Simulation summary

## Cu$_{2}$Te (dicopper telluride) (Cmcm, #63)
rVV10 results
E$_{f}$: 0.06 eV per atom
measured: Cu2Te (phase not stated): formation enthalpy -10 kcal/mol (298 K)

## GaIn$_{4}$B$_{3}$Sb$_{8}$ (P3m1, #156)
r2SCAN meta-GGA results
E$_{f}$: 0.23 eV per atom

## Nb$_{4}$AgCu$_{3}$O$_{12}$ (P1, #1)
SevenNet-0 (machine-learned potential) results
E$_{f}$: -1.81 eV per atom

## GaAgV$_{2}$ (P2$_{1}$/m, #11)
MACE-MPA-0 (machine-learned potential) results
E$_{f}$: -0.01 eV per atom

## Al$_{2}$InP$_{3}$ (Cc, #9)
r2SCAN+D3(BJ) results
remark: doubtful: it includes the strain energy of another functional's geometry
E$_{f}$: -0.61 eV per atom

## CuRhZrSi$_{2}$ (I$\bar{4}$m2, #119)
DFT-LDA results
remark: doubtful: it includes the strain energy of another functional's geometry
E$_{f}$: -0.79 eV per atom

## PbZnCu$_{2}$S$_{4}$ (Pmn2$_{1}$, #31)
WC results
E$_{f}$: -0.42 eV per atom

## Mg4La2PtPd (Amm2)
WC results
remark: doubtful: it includes the strain energy of another functional's geometry
E$_{f}$: -0.59 eV per atom

## BiInO$_{3}$ (bismuth indate) (R3c, #161)
DFT-LDA results
remark: doubtful: it includes the strain energy of another functional's geometry
E$_{f}$: -1.50 eV per atom

## Ni$_{2}$PtW (I$\bar{4}$m2, #119)
DFT-LDA results
remark: doubtful: it includes the strain energy of another functional's geometry
E$_{f}$: -0.22 eV per atom

## Co3Si7 (Im-3m)
MACE-MPA-0 (machine-learned potential) results
E$_{f}$: -0.36 eV per atom

## Sb$_{4}$SeTe$_{5}$ (Imm2, #44)
AM05 results
remark: doubtful: it includes the strain energy of another functional's geometry
E$_{f}$: -0.01 eV per atom